DFT results

At the LC-ωPBE-D3(BJ)/SMD//B3LYP-D4 level, the aqueous oxidation of the Si-Si bond of Si(BH3⁻)(SiH3)(OH)-SiH3 (a cluster model of silicon with boron) by HO2⁻ (microsolvated by 3 additional H2O, c(etchant) = 1 mol/L, oxidation in multiple steps) (remark: this method missed its lab check; continuum solvation is poor at so high a charge) shows a ΔG of the reactant complex vs. separated reactants (25 °C) of 17.5 kJ/mol, a relative Gibbs energy of TS1 (Si-O formation, 25 °C, separated reactants taken as zero) of 42.7 kJ/mol, a free energy of the intermediate before bond cleavage with respect to the isolated reactants at 25 °C of 38.8 kJ/mol, a ΔG‡ of TS2 measured from the separated reactants at 25 °C (Si–O formation with Si–Si and O–O scission) of 84.3 kJ/mol and a ΔG of the product complex vs. separated reactants (25 °C) of -498.7 kJ/mol. According to LC-ωPBE-D3(BJ)/SMD//B3LYP-D4, the aqueous cleavage of the Si-Cl bond of Si(OSiH3)(OH)2-Cl (a cluster model of SiO2 with leftover Cl) by acid hydrolysis with H3O⁺ (3 further explicit waters, etchant at 1 mol/L, associative path) (remark: this method missed its lab check; probably too high, as the hydronium must stay beside the bond) has a ΔG of the reactant complex vs. separated reactants (25 °C) of 33.9 kJ/mol, a relative Gibbs energy of TS1 (Si-O formation, 25 °C, separated reactants taken as zero) of 63.9 kJ/mol, a ΔG of the adduct intermediate with respect to the separate reactants at 25 °C of 63.9 kJ/mol, a G(TS2) − G(separated reactants) for Si–Cl bond breaking with H transfer at 25 °C of 64.4 kJ/mol and a ΔG of the product complex vs. separated reactants (25 °C) of 36.3 kJ/mol. According to r2SCAN-D4/SMD//B3LYP-D4, the aqueous oxidation of the Si-Si bond of SiH(OH)-Si on an edge of a ten-atom cage cut from silicon and capped with H, as on a (100) face (a cluster model of silicon) by peracetic acid (microsolvated by 3 additional H2O, c(etchant) = 1 mol/L, oxidation in multiple steps) (remark: this method missed its lab check) has a ΔG of the reactant complex vs. separated reactants (25 °C) of 13.7 kJ/mol, a free energy of activation from the separated reactants to the first transition state at 25 °C (Si–O bond formation with 3 hydrogen transfers) of 59.8 kJ/mol, a ΔG of the adduct intermediate with respect to the separate reactants at 25 °C of 40.8 kJ/mol, a Gibbs energy of the second transition state relative to the separated reactants (2 Si-O bonds form, Si-Si breaks and O-O breaks, 25 °C) of 44.1 kJ/mol and a ΔG of the product complex vs. separated reactants (25 °C) of -477.2 kJ/mol. According to LC-ωPBE-D3(BJ)/SMD//B3LYP-D4, Si-C bond breaking in the Si(OH)3-CH2SiH3 model cluster for SiC or SiCO (etchant: HF, solvent: water) (1 further explicit water, etchant at 1 mol/L, dissociative path) (remark: this method missed its lab check) has a ΔG of the reactant complex vs. separated reactants (25 °C) of 23.4 kJ/mol, a Gibbs energy of the first transition state relative to the separated reactants (Si-C breaks and 2 H transfers, 25 °C) of 164.7 kJ/mol, a relative Gibbs free energy of the intermediate at 25 °C (bond broken and not replaced, separated reactants = 0) of 132.9 kJ/mol, a Gibbs free energy of TS2 (Si–F bond formation and 2 H transfers) relative to the separated reactants at 25 °C of 160.9 kJ/mol and a ΔG of the product complex vs. separated reactants (25 °C) of -72.4 kJ/mol.